Calculations on Al3O3N [#62] with r²SCAN yield a Fröhlich α (electrons) of 1.38, a polaron binding energy E_pol (electron) of 146 meV, an electron effective mass including polaronic renormalisation of 0.49 m_0, a Frohlich coupling strength for holes of 3.26, a polaron binding energy Ep (holes) of 355 meV and an average longitudinal optical (LO) phonon energy of 104 meV.
With r²SCAN, we obtain for tetragonal yttrium pyrogermanate a Fröhlich α (electrons) of 2.00, a polaron binding energy E_pol (electron) of 133 meV, an electron effective mass including polaronic renormalisation of 0.69 m_0, a Frohlich coupling strength for holes of 9.22 and an average longitudinal optical (LO) phonon energy of 65 meV.
Calculations on Sr6CdZr(BO3)6 [#148] with r²SCAN yield a Fröhlich α (electrons) of 4.19, a polaron binding energy E_pol (electron) of 236 meV, an electron effective mass including polaronic renormalisation of 3.0 m_0, a Frohlich coupling strength for holes of 8.74 and an average longitudinal optical (LO) phonon energy of 53 meV.
With r²SCAN, we obtain for magnesium hydroxyfluoride [#62] a Fröhlich α (electrons) of 2.61, a polaron binding energy E_pol (electron) of 209 meV, an electron effective mass including polaronic renormalisation of 0.83 m_0, a Frohlich coupling strength for holes of 7.02 and an average longitudinal optical (LO) phonon energy of 77 meV.
With r²SCAN, we obtain for CaAgScF6 [#102] a Fröhlich α (electrons) of 4.25, a polaron binding energy E_pol (electron) of 218 meV, an electron effective mass including polaronic renormalisation of 1.9 m_0, a Frohlich coupling strength for holes of 17.2 and an average longitudinal optical (LO) phonon energy of 48 meV.
With r²SCAN, we obtain for rubidium perbromate [#62] a Fröhlich α (electrons) of 6.60 and an average longitudinal optical (LO) phonon energy of 20 meV.
With r²SCAN, we obtain for BiMgO2F [#99] a Fröhlich α (electrons) of 2.24, a polaron binding energy E_pol (electron) of 111 meV, an electron effective mass including polaronic renormalisation of 0.59 m_0, a Frohlich coupling strength for holes of 5.80 and an average longitudinal optical (LO) phonon energy of 48 meV.
With r2SCAN+rVV10 and r2SCAN, we obtain for AgAlGeTe4 [#82] a Fröhlich α (electrons) of 0.259, a polaron binding energy E_pol (electron) of 5.9 meV, an electron effective mass including polaronic renormalisation of 0.40 m_0, a Frohlich coupling strength for holes of 0.272, a polaron binding energy Ep (holes) of 6.1 meV and a h⁺ polaron eff. mass of 0.44 m_0.
Calculations on La3Ga5HfO14 [P321] with r²SCAN yield a Fröhlich α (electrons) of 2.97, a polaron binding energy E_pol (electron) of 131 meV, an electron effective mass including polaronic renormalisation of 0.82 m_0 and an average longitudinal optical (LO) phonon energy of 42 meV.
Calculations on Mg3ZnO4 [#65] with r²SCAN yield a Fröhlich α (electrons) of 1.65, a polaron binding energy E_pol (electron) of 135 meV, an electron effective mass including polaronic renormalisation of 0.45 m_0 and an average longitudinal optical (LO) phonon energy of 80 meV.
Calculations on Ca6N2Se3 [#167] with r²SCAN yield a Fröhlich α (electrons) of 1.19, a polaron binding energy E_pol (electron) of 50 meV, an electron effective mass including polaronic renormalisation of 0.36 m_0, a Frohlich coupling strength for holes of 2.05, a polaron binding energy Ep (holes) of 86 meV and a h⁺ polaron eff. mass of 1.2 m_0.
Calculations on ZnGe(PO4)2 [#12] with r²SCAN yield a Fröhlich α (electrons) of 2.84, a polaron binding energy E_pol (electron) of 159 meV, an electron effective mass including polaronic renormalisation of 0.80 m_0, a Frohlich coupling strength for holes of 5.51 and an average longitudinal optical (LO) phonon energy of 54 meV.
Calculations on Li3AlSiO5 [Pna21] with r²SCAN yield a Fröhlich α (electrons) of 1.96, a polaron binding energy E_pol (electron) of 186 meV, an electron effective mass including polaronic renormalisation of 0.79 m_0 and an average longitudinal optical (LO) phonon energy of 92 meV.
Calculations on kyanite (Al2SiO5) with r²SCAN yield a Fröhlich α (electrons) of 1.64, a polaron binding energy E_pol (electron) of 174 meV, an electron effective mass including polaronic renormalisation of 0.57 m_0, a Frohlich coupling strength for holes of 4.20, a polaron binding energy Ep (holes) of 463 meV and a h⁺ polaron eff. mass of 8.1 m_0.
Calculations on LaSc3S6 [#11] with r²SCAN yield a Fröhlich α (electrons) of 1.29, a polaron binding energy E_pol (electron) of 57 meV, an electron effective mass including polaronic renormalisation of 1.0 m_0, a Frohlich coupling strength for holes of 1.13, a polaron binding energy Ep (holes) of 50 meV and a h⁺ polaron eff. mass of 0.73 m_0.
With r²SCAN, we obtain for LaBN2 [#2] a Fröhlich α (electrons) of 2.43, a polaron binding energy E_pol (electron) of 148 meV, an electron effective mass including polaronic renormalisation of 3.1 m_0, a Frohlich coupling strength for holes of 2.14, a polaron binding energy Ep (holes) of 129 meV and a h⁺ polaron eff. mass of 2.2 m_0.